First-principles data

crystal & symmetry & case & theory & remark & result \\
\hline
ceria (cerium dioxide) & - & $\mathrm{P_{i}}$ defect & DFT-r2SCAN & this charge state isn't settled & distance from the P atom to its nearest neighbour, O (charge +5) 1.52 Å; distance from the P atom to its nearest neighbour, O (charge +1) 1.60 Å; distance from the P atom to its nearest neighbour, O (charge -1) 1.62 Å \\
zircon-type ZrSiO$_4$ & - & $\mathrm{P_{O}}$ defect & DFT-r2SCAN & - & distance from the P atom to its nearest neighbour, O (charge +7) 1.50 Å; displacement of the P atom from the lattice site (charge +7) 1.64 Å; distance from the P atom to its nearest neighbour, O (charge +5) 1.54 Å; displacement of the P atom from the lattice site (charge +5) 1.53 Å; distance from the P atom to its nearest neighbour, O (charge +3) 1.66 Å; displacement of the P atom from the lattice site (charge +3) 1.25 Å \\
tetragonal rutile stannic oxide & - & $\mathrm{P_{O}}$ defect & DFT-r2SCAN & - & distance from the P atom to its nearest neighbour, O (charge +7) 1.54 Å; displacement of the P atom from the lattice site (charge +7) 1.80 Å \\
Aurivillius-phase SrBi2Ta2O9 & Cmc21 & P on O's site, on the 8b site with 1 Ta neighbours at a mean 1.89 Å & DFT-HSE06 & - & distance from the P atom to its nearest neighbour, O (charge +7) 1.53 Å; displacement of the P atom from the lattice site (charge +7) 1.63 Å; distance from the P atom to its nearest neighbour, Ta (charge -1) 2.42 Å; displacement of the P atom from the lattice site (charge -1) 0.69 Å \\